First-principles data

| Formula | Space group | Case | Theory | Result | measured |
|---|---|---|---|---|---|
| ordered Mg0.5Zn0.5SiAs2 | I-4 | - | r2SCAN meta-GGA | theoretical density 4.12 g/cc; energy above the convex hull of competing phases 14 meV atom⁻¹; cohesive energy 3.34 eV atom⁻¹ | - |
| Ta2Ni3Pt3 | P21/m | - | r2SCAN meta-GGA | mean atomic volume 13.9 Å3/atom | - |
| ScCuCd | P-62m | (0001) surface plane | DFT (PBEsol) | surface formation energy 1.38 J m-2 | - |
| LiAc3AlS7 | P63 | - | r2SCAN meta-GGA | magnetic moment per atom 0.00 Bohr magnetons per atom | - |
| LiSbS2 | Pmn21 | - | HSE06 hybrid DFT | magnetic moment per atom 0.00 Bohr magnetons per atom | - |
| BaCaNI | R-3m | - | r2SCAN+rVV10 | E_form -1.33 eV atom⁻¹ | - |
| ScRh6P4 | P-6 | - | r2SCAN meta-GGA | E_form -0.95 eV atom⁻¹ | - |
| YPtAl | Pnma | - | r2SCAN meta-GGA | theoretical density 8.78 g/cc; energy above the convex hull of competing phases -71 meV atom⁻¹; cohesive energy 5.71 eV atom⁻¹; DOS at EF 0.47 per eV per atom | - |
| Li2Si2O5 | Pbcn | temperature: 300 | Boltzmann equation in r2SCAN | lattice thermal conductivity (κxx + κyy + κzz)/3 at 300 K in r2SCAN 8.41 W/m·K; smallest eigenvalue of the κL tensor at 300 K (r2SCAN-BTE) 7.15 W/m·K; κL anisotropy (max/min) at 300 K from the r²SCAN phonon BTE 1.44; average frequency-normalised phonon broadening at 300 K at the r2SCAN level 1.6 %; r2SCAN BTE coherent share of κ_lat at 300 K 8 % | - |
| BaO | P63/mmc | - | r2SCAN meta-GGA | E_form -2.75 eV atom⁻¹ | BaO (NaCl type, Fm-3m): formation enthalpy -553.5 kJ/mol (298 K) |
| NaLiZnTe2 | P3m1 | - | r2SCAN+rVV10 | E_form -0.90 eV atom⁻¹ | - |
| Sb(SO4)F | P21/m | - | r2SCAN+rVV10 | magnetic moment per atom 0.00 Bohr magnetons per atom | - |